DFT results

SnAlMg₆ (space group #123) | DFT (r2SCAN) | width of the energy range where the principal components of Re ε differ in sign 0.00 eV | absorptive part ε_2 of the interband dielectric function averaged from 800 to 2500 nm 38
Rh₅LaSi₂ (space group #71) | DFT (r2SCAN) | width of the energy range where the principal components of Re ε differ in sign 0.00 eV | absorptive part ε_2 of the interband dielectric function averaged from 800 to 2500 nm 47
Ga₈PdMg₂ (space group #123) | DFT (r2SCAN) | width of the energy range where the principal components of Re ε differ in sign 0.00 eV | absorptive part ε_2 of the interband dielectric function averaged from 800 to 2500 nm 77
Au₂RhSc₃ (space group #123) | DFT (r2SCAN) | width of the energy range where the principal components of Re ε differ in sign 0.00 eV | absorptive part ε_2 of the interband dielectric function averaged from 800 to 2500 nm 23
SrCu4Si (space group Cmmm) | DFT (r2SCAN) | width of the energy range where the principal components of Re ε differ in sign 0.00 eV | absorptive part ε_2 of the interband dielectric function averaged from 800 to 2500 nm 29
Cd₂AuLa (space group #63) | DFT (r2SCAN) | width of the energy range where the principal components of Re ε differ in sign 0.00 eV | absorptive part ε_2 of the interband dielectric function averaged from 800 to 2500 nm 32
SnSr₂Ge₂ (space group #127) | DFT (r2SCAN) | width of the energy range where the principal components of Re ε differ in sign 0.00 eV | absorptive part ε_2 of the interband dielectric function averaged from 800 to 2500 nm 23
Al₆Ga₈Ag (space group #147) | DFT (r2SCAN) | width of the energy range where the principal components of Re ε differ in sign 0.00 eV | absorptive part ε_2 of the interband dielectric function averaged from 800 to 2500 nm 93
SrNiAuGa2 (space group P4/nmm) | DFT (r2SCAN) | width of the energy range where the principal components of Re ε differ in sign 0.00 eV | absorptive part ε_2 of the interband dielectric function averaged from 800 to 2500 nm 38
Zn₈Au₆Sc (space group #148) | DFT (r2SCAN) | width of the energy range where the principal components of Re ε differ in sign 0.00 eV | absorptive part ε_2 of the interband dielectric function averaged from 800 to 2500 nm 40
Li2FeRh3O8 (space group R-3m) | r2SCAN+U | width of the energy range where the principal components of Re ε differ in sign 0.00 eV | absorptive part ε_2 of the interband dielectric function averaged from 800 to 2500 nm 4.5
RhPdZnGa (space group P4mm) | DFT (r2SCAN) | width of the energy range where the principal components of Re ε differ in sign 0.00 eV | absorptive part ε_2 of the interband dielectric function averaged from 800 to 2500 nm 23
GaIn₂Au₄Ba (space group #166) | DFT (r2SCAN) | width of the energy range where the principal components of Re ε differ in sign 0.00 eV | absorptive part ε_2 of the interband dielectric function averaged from 800 to 2500 nm 45
CuRu₂Y₄ (space group #166) | DFT (r2SCAN) | width of the energy range where the principal components of Re ε differ in sign 0.00 eV | absorptive part ε_2 of the interband dielectric function averaged from 800 to 2500 nm 38
Ga₃Mg₇ (space group #12) | DFT (r2SCAN) | width of the energy range where the principal components of Re ε differ in sign 0.00 eV | absorptive part ε_2 of the interband dielectric function averaged from 800 to 2500 nm 62
Y2Pt4ZnSn3 (space group P-4m2) | DFT (r2SCAN) | width of the energy range where the principal components of Re ε differ in sign 0.00 eV | absorptive part ε_2 of the interband dielectric function averaged from 800 to 2500 nm 34
GaCo₂Y (space group #166) | DFT (r2SCAN) | width of the energy range where the principal components of Re ε differ in sign 0.00 eV | absorptive part ε_2 of the interband dielectric function averaged from 800 to 2500 nm 24
AlGa₄Zn₃ (space group #166) | DFT (r2SCAN) | width of the energy range where the principal components of Re ε differ in sign 0.00 eV | absorptive part ε_2 of the interband dielectric function averaged from 800 to 2500 nm 44
CuPd₃Sr₂Si₄ (space group #115) | DFT (r2SCAN) | width of the energy range where the principal components of Re ε differ in sign 0.00 eV | absorptive part ε_2 of the interband dielectric function averaged from 800 to 2500 nm 34
AuSn4SeS2 (space group P2/m) | DFT (r2SCAN) | width of the energy range where the principal components of Re ε differ in sign 0.00 eV | absorptive part ε_2 of the interband dielectric function averaged from 800 to 2500 nm 35
PtRu₂V (space group #123) | DFT (r2SCAN) | width of the energy range where the principal components of Re ε differ in sign 0.00 eV | absorptive part ε_2 of the interband dielectric function averaged from 800 to 2500 nm 66
ThCu3Al2 (space group Cmmm) | DFT (r2SCAN) | width of the energy range where the principal components of Re ε differ in sign 0.00 eV | absorptive part ε_2 of the interband dielectric function averaged from 800 to 2500 nm 35
Rh₃PtTe₈ (space group #12) | r2SCAN+rVV10 | width of the energy range where the principal components of Re ε differ in sign 0.00 eV | absorptive part ε_2 of the interband dielectric function averaged from 800 to 2500 nm 24
InZn₃Sr₃ (space group #63) | DFT (r2SCAN) | width of the energy range where the principal components of Re ε differ in sign 0.00 eV | absorptive part ε_2 of the interband dielectric function averaged from 800 to 2500 nm 42